In2SeS in R3m, no. 160, 2D sheet, 1 monolayer
functional: HSE06
theoretical bandgap: 2.56 eV

wurtzite indium nitride, H_i^×, 36 atoms per supercell
functional: GGA-PBE
maximum change in position of a host atom: 0.675 Å

AlFe3Co in Cm, no. 8
functional: GGA-PBE
crystallographic density D_x: 7.138 g cm⁻³
avg. NN distance r_NN: 2.457 Å
average distance between Fe and its 8 nearest neighbours: 2.473 Å
average distance between Al and its 8 nearest neighbours: 2.537 Å

Ga5P4As (11-20) surface in R3m, no. 160, t_film = 7.8 Å
functional: GGA-PBEsol
valence band maximum below the vacuum level: 5.28 eV